Calculated properties

hydroxylated (-111) face of monoclinic-phase HfO2 bearing 2.3 terminal and 2.3 bridging OH groups per square nanometer, surface Hf atom (bonded to 6 O, and to N of the adsorbate; 1.5 Å below the adsorbate-free surface's top heavy atom; one of 2 alike) beside intact adsorbed Al(NMe2)3, at a coverage of 0.76/nm² by PBEsol ΔSCF on r²SCAN+rVV10 geometries (remark: its lab check passed, but had no case like this; less sure, as electrons probably drifted into a level that the hole pulls down; less sure for a transition metal in a compound) -> Hf 4f7/2 CLS relative to the substrate component 0.03 eV